monoclinic C2HgN2Te2 (C2/m, monoclinic) | LDA (remark: doubtful: it includes the strain energy of another functional's geometry) | formation enthalpy 0.57 eV atom⁻¹
tetragonal TaNi6Si (P4/mmm, tetragonal) | PBEsol | formation enthalpy -0.42 eV atom⁻¹
hexagonal Nb4RuAlC2 (P-6m2, hexagonal) | PET-OMat-S (machine-learned potential) | formation enthalpy -0.43 eV atom⁻¹
monoclinic Ba3Cd2P4 (C2/m, monoclinic) | HSE06 | formation enthalpy -0.76 eV atom⁻¹
tetragonal LuNiGa5 (P4/mmm, tetragonal) | HSE06 | formation enthalpy -0.48 eV atom⁻¹
triclinic C18H12ClN3O3 (P-1, triclinic) | vdW-DF2 | formation enthalpy -0.22 eV atom⁻¹
trigonal WInO4 (P-3m1, trigonal) | r2SCAN | formation enthalpy -2.01 eV atom⁻¹
monoclinic CaInI3 (P21/m, monoclinic) | r²SCAN+rVV10 | formation enthalpy -1.52 eV atom⁻¹
orthorhombic magnesium gallium oxide (Cmce, orthorhombic) | SevenNet-0+D3(BJ) (machine-learned potential) | formation enthalpy -2.18 eV atom⁻¹
monoclinic Hf2Ru3Ni4 (C2/m, monoclinic) | PBEsol | formation enthalpy -0.27 eV atom⁻¹
rhombohedral Ta3In2S6 (R32, rhombohedral) | HSE06 (remark: doubtful: it relaxed to a cell whose proportions differ from the given one's by over 8%) | formation enthalpy -1.06 eV atom⁻¹
Mg2CdGe4O7 (R3m) | r2SCAN | formation enthalpy -1.39 eV atom⁻¹